First-principles data

Q: What does r²SCAN+D3(BJ)-ATM give for a CsPdO6I(11-20) slab in P312 (10.3 Å thick layer)?
A: The surface energy γ is 1.13 J/m^2.

Q: What does r²SCAN give for the (110) surface of Zr2Pt3Si4 in Cmce (7.6 Å film)?
A: The electron work function is 4.53 eV.